Computed values

formula; space group; case; functional; remark; result; experimental value
MgCdZnS3; P63mc; (10-10) surface, 6.9 Å film; EV93; -; theoretical minimum direct band gap 0.740 eV; -
CdSn2O2Br2; C2/m; sheet, 1 layer; r²SCAN+rVV10; -; E_form -1.26 eV/atom; -
Hg2Rh; No. 123; cadmium at the mercury position, 1 out of 16; WC; -; D(E) averaged from about 0.4 eV below to about 0.4 eV above EF 0.403 states/eV per atom; -
Sn3CuPd4Ba2; No. 115; cesium at the barium position, 1 out of 8; DFT-r2SCAN; -; substitutional energy 2.45 eV; -
Te2As2S; No. 166; atomically thin sheet, 3 monolayers; HSE06+D3; -; electron effective mass 0.09 m0; -
Al3Rh3Ir2CoTi3; No. 44; -; DFT-HSE06; -; theoretical bandgap energy 0.00 eV; -
Zn3Pt5; No. 65; -; DFT-r2SCAN; -; "lattice parameter a 7.377 Å; lattice constant b 7.930 Å; length of lattice vector c 3.970 Å"; -
Ti2RhSi2; P4/mbm; (100) surface, 12.2 Å film; DFT-HSE06; doubtful: it includes the strain energy of another functional's geometry; specific surface energy 2.50 J/m²; -
TiZr3N4; No. 139; (100) face, 11.2 Å thick layer; DFT-HSE06; doubtful: it includes the strain energy of another functional's geometry; specific surface energy 1.46 J/m²; -
WNbTa2C4; No. 160; (11-20) face, 7.8 Å thick layer; N12; -; electron work function 3.86 eV; -
MoVS3Se; -; I substituting for S (site 2 of 3) in a sheet, 8.33% I; MGGAC; doubtful; electron work function 6.23 eV; -
Ga2Ca2Sr; No. 139; (100) face, 7.3 Å thick layer; r²SCAN+SOC; -; electron work function 2.86 eV; -
TiCaP2O8; No. 12; neutral interstitial phosphorus, 36-atom supercell, elemental reference states; PET-OMat-S (machine-learned potential); -; E_form 3.30 eV; -
FeNi; -; (110) slab, parent-cubic {110} orientation, thickness of about 10 Å, with replacement of the outermost iron by manganese; vdW-DF-cx; -; "D(E) averaged from about 0.2 eV below to about 0.2 eV above EF 0.915 states/eV per atom; spin polarisation of the electronic states near the Fermi level -62.35 %; largest on-site spin moment 3.949 Bohr magnetons"; -
Ge3N4; No. 220; -; DFT-HSE06; -; "density ρ 5.811 g/cm^3; average distance from each atom to its closest neighbor 1.841 Å; lattice parameter a 6.790 Å; mean interatomic distance between germanium and its 8 nearest neighbouring atoms 2.508 Å"; Ge3N4 (phase not stated): density = 5.25 g/cm³ (300 K)
Zr3HfN2; No. 38; -; DFT-r2SCAN; -; D(E) averaged from about 0.4 eV below to about 0.4 eV above EF 0.440 states/eV per atom; -
BiCuSr; No. 160; -; PET-OMat-S (machine-learned potential); -; "modulus of rigidity (Hill average) 19.60 GPa; E_VRH 49.61 GPa; elastic tensor component C11 82.81 GPa; elastic tensor component C12 23.11 GPa; elastic tensor component C13 21.26 GPa; elastic tensor component C33 40.05 GPa"; -
Sb2S2Te; No. 166; -; r²SCAN+D4; -; electron effective mass 0.16 m0; -
Cd2Sn4Te5S; No. 65; -; DFT-r2SCAN; -; E_form -0.32 eV/atom; -
In4Al3As4Sb3; Cm; neutral Al-on-As antisite (site 2 of 4), 42-atom cell; DFT-PBEsol; doubtful: it relaxed to a cell whose proportions differ from the given one's by over 8%; "total magnetic moment per cell 0.659 Bohr magnetons; largest on-site spin moment 0.074 Bohr magnetons"; -
Zr6AuBi2; P31m; Hf substituting for Zr (11-fold site), 1 in 18; r²SCAN+SOC; -; D(E) averaged from about 0.4 eV below to about 0.4 eV above EF 0.655 states/eV per atom; -
CrPdAu2; P4/mmm; neutral Au-on-Pd antisite, 32-atom cell, from the pure elements; DFT-r2SCAN; -; E_form 0.31 eV; -
AlCu11; No. 189; -; SevenNet-0 (machine-learned potential); -; E_form -0.06 eV/atom; -
RhAgF5; No. 15; neutral fluorine vacancy defect (site 1 of 3), 28 atoms/cell; BLYP; -; "D(E) averaged from about 0.4 eV below to about 0.4 eV above EF 0.634 states/eV per atom; spin polarisation of the electronic states near the Fermi level -47.39 %; total magnetic moment per cell 4.995 Bohr magnetons; largest on-site spin moment 0.814 Bohr magnetons"; -
Al4RhRu3; No. 139; -; PET-OMAD-S (machine-learned potential); -; volume per atom 13.1 A^3/atom; -
ZrHfSeTe3; No. 8; arsenic at the tellurium position (site 2 of 3), 1 out of 18; rVV10; -; D(E) averaged from about 0.4 eV below to about 0.4 eV above EF 0.237 states/eV per atom; -
AgK2Rb3Sb2; No. 166; neutral antimony vacancy defect, 32 atoms/cell; DFT (LDA); doubtful; "total magnetic moment per cell 0.138 Bohr magnetons; largest on-site spin moment 0.035 Bohr magnetons"; -
β-MoGe2; I4/mmm; Al substituting for Ge, 1 in 18; r²SCAN+SOC; doubtful: it includes the strain energy of another functional's geometry; substitutional energy -0.60 eV; -
Ge2SeTe; No. 26; atomically thin sheet, 2 monolayers; r²SCAN+rVV10; doubtful: the cells may differ in a second way, such as a distortion that only some of them made, so their differences needn't come from the stated change; IP 4.27 eV; -
fergusonite NbLaO4; No. 15; palladium at the niobium position, 1 out of 4; r²SCAN+D3(BJ); -; "total magnetic moment per cell 1 Bohr magnetons; largest on-site spin moment 0.311 Bohr magnetons"; -
YSbS3; No. 11; -; PET-OMAD-S (machine-learned potential); -; lowest zone-centre optic mode frequency (negative when imaginary) 64.00 cm^-1; -
AgAuRhY; No. 47; -; DFT-r2SCAN; -; "lattice parameter a 3.997 Å; lattice constant b 4.107 Å; length of lattice vector c 4.420 Å"; -